Simulation summary

We ran HSE06 with spin–orbit coupling on electrons in Ba2NCl (R-3m) and found that its thermoelectric power at 600 K and a carrier density of 1e+18 cm⁻³ is -618 μV/K, its thermoelectric power at 600 K and a carrier density of 1e+19 cm⁻³ is -420 μV/K, its thermoelectric power at 600 K and a carrier density of 1e+20 cm⁻³ is -228 μV/K and its thermoelectric power at 600 K and a carrier density of 1e+21 cm⁻³ is -77 μV/K.
We ran r2SCAN on Li2RhIn (F-43m, #216) (remark: without LO-TO splitting) and found that its maximum zone-center phonon frequency (no LO-TO splitting) is 386 1/cm.
When n-type conduction in Ca2BiGaO6 (P21/c, #14) is calculated with HSE06 with spin–orbit coupling, the maximum PF/τ at 300 K is 2.9 ×10¹⁰ W/(m K² s), the maximum PF/τ at 600 K is 8.2 ×10¹⁰ W/(m K² s) and the maximum PF/τ at 900 K is 15 ×10¹⁰ W/(m K² s).
We ran r2SCAN on Zn2OSe (I-42d, #122) and found that its elastic constant C11 is 122 GPa, its elastic constant C12 is 83.1 GPa, its elastic constant C13 is 86.8 GPa, its elastic constant C33 is 131 GPa, its elastic constant C44 is 57.1 GPa and its elastic constant C66 is 43.9 GPa.
When RuGe4P4 (P1, #1) is calculated with r2SCAN (remark: without LO-TO splitting), the maximum zone-center phonon frequency (no LO-TO splitting) is 419 1/cm.
We ran r2SCAN on LaIr2GeSi (I4mm) and found that its plasma frequency along the a axis is 3.2 eV and its ωp (E ∥ c) is 5.4 eV.
When Mg2Nb2O7 (C2/m) is calculated with r2SCAN, the formation energy relative to the convex hull is 65 meV/atom, the energy of cohesion is 6.22 eV/atom and the density is 3.88 g/cm³.
When ZnGa2Te2Se2 (P1, #1) is calculated with r2SCAN+rVV10 and r2SCAN, the maximum thickness-shear-mode (TSM) coupling coefficient k² is 0.3 %, the maximum effective transverse piezoelectric stress constant of a clamped thin film is 0.08 C m⁻² and the (e31,f²/ε)_max is 0.07 GPa.
We ran r2SCAN on ZnPt3O6 (Cmmm, #65) (T = 600 K) and found that its a-axis lattice thermal conductivity is 9.3 W/(m·K), its LTC along the b-axis is 7.5 W/(m·K) and its lattice part of the thermal conductivity along c is 12 W/(m·K).
We ran r2SCAN on Cd3BeO4 (Pmn21, #31) (T = 300 K) and found that its κL is 4.9 W/(m·K), its phonon thermal conductivity of the isotopically pure crystal is 4.9 W/(m·K), its lattice thermal conductivity at a grain size of 100 nm is 3.3 W/(m·K), its phonon thermal diffusivity is 2.0 mm²/s, its volumetric heat capacity at constant volume is 2.45 MJ/(m³ K) and its heat-capacity-weighted anharmonic phonon linewidth as a percentage of frequency is 1.9.
We ran r2SCAN on Pt5Se4 (P21/c, #14) (T = 300 K) (remark: metallic, and in good metals electrons carry most of the heat; the lattice part leaves out scattering by electrons, so may be too high) and found that its carrier thermal conductivity LσT at 300 K calculated with PBEsol is 33 W/(m·K), its a-axis lattice thermal conductivity is 9.9 W/(m·K), its LTC along the b-axis is 13 W/(m·K) and its lattice part of the thermal conductivity along c is 4.4 W/(m·K).
When Ag2B2Se3S (C2, #5) is calculated with r2SCAN, the largest component of the Pockels tensor is 2.58 pm/V, the maximum n³r is 58.7 pm/V and the largest electro-optic n³r normalised to the permittivity along the field is 5.52 pm/V.
We ran r2SCAN on Na2S2O6·2H2O (Pnma) and found that its Na RMS displacement per axis at 298 K is 0.143 angstrom, its H RMS displacement per axis at 298 K is 0.201 angstrom, its S RMS displacement per axis at 298 K is 0.112 angstrom and its O RMS displacement per axis at 298 K is 0.145 angstrom.
When LaMoO4Br (Pc) is calculated with r2SCAN (remark: signs depend on the cell's orientation), the piezoelectric coefficient d31 is -6.2 pC/N, the piezoelectric coefficient d32 is -10.5 pC/N, the piezoelectric coefficient d33 is 19.3 pC/N and the piezoelectric coefficient d35 is -0.2 pC/N.
We ran r2SCAN on monoclinic Ga2S3 and found that its elastic constant C44 is 27.2 GPa, its elastic constant C55 is 26.3 GPa, its elastic constant C66 is 23.4 GPa, its elastic constant C15 is -4.6 GPa, its elastic constant C25 is -0.4 GPa and its elastic constant C35 is -6.5 GPa.
We ran r2SCAN+rVV10 on P (Pm, #6) and found that its formation energy per atom is 0.1 eV/atom. Measurements on P (red) find a formation enthalpy of -17.6 kJ/mol, or -0.182 eV/atom (298.15 K).